optB88-vdW//r2SCAN+rVV10 gives the reaction [C2H5O]* + Mo(NtBu)2(NMe2)2 → NMe2* + [C2H5O]Mo(NtBu)2(NMe2) (Mo(NtBu)2(NMe2)2 = bis(tert-butylimido)bis(dimethylamido)molybdenum) at a full inhibitor layer of ethanol (bound by EtOH → C2H5O* + ½ H2; 6.7 per nm²) on clean W(110) surface (in-plane cell area 1.48 nm²) (remark: not checked against measurements) an energy change of reaction from isolated reactants to adsorbed products of 0.12 eV.
HSE06-D3(BJ)//r2SCAN+rVV10 predicts that the reaction [CH3O3S]* + Ru(EtCp)2 → EtCp* + [CH3O3S]Ru(EtCp) (Ru(EtCp)2 = bis(ethylcyclopentadienyl)ruthenium) at a full inhibitor layer of methanesulfonic acid (bound by MeSO3H + OH* → CH3SO3* + H2O; 3.4 per nm²), less one molecule per cell, on amorphous SiO2 surface with an OH density of 4.1 nm⁻² (in-plane cell area 1.45 nm²) (remark: not checked against measurements; one patch of a glass that a learned potential made; the slab has a lower form) has an energy change of reaction from isolated reactants to adsorbed products of 2.28 eV and a reaction energy between isolated reactants and isolated products of 2.83 eV.
ωB97M-V//r2SCAN+rVV10 gives the reaction O-H* + O-Si(SiCl3)Cl2* → (O)2Si(SiCl3)Cl* + HCl (later ligand exchange; following O-H* + Si2Cl6 → O-Si(SiCl3)Cl2* + HCl; the grafted Si is bonded to one O and two OH of the surface; SiCl3 = trichlorosilyl) on hydroxylated (0001) surface of α-Al2O3 with a bridging OH density of 15.3 nm⁻² (in-plane supercell area 1.37 nm²) (remark: not checked against measurements; other bonds change too) a ΔE_rxn (separated products) of 0.90 eV.
optB88-vdW//r2SCAN+rVV10 gives the reaction O-H* + Hf(NMe2)4 → O-Hf(NMe2)3* + HNMe2 (Hf(NMe2)4 = tetrakis(dimethylamido)hafnium) at a full inhibitor layer of butylamine (bound by BuNH2 + OH* → C4H10N* + H2O; 4.2 per nm²) on amorphous HfO2 surface with an OH density of 6.7 nm⁻² (in-plane cell area 1.19 nm²) (remark: not checked against measurements; a surface atom is drawn up, over an unknown barrier; one patch of a glass that a learned potential made) an energy change of reaction from isolated reactants to adsorbed products of 0.75 eV and a reaction energy between isolated reactants and isolated products of 0.73 eV.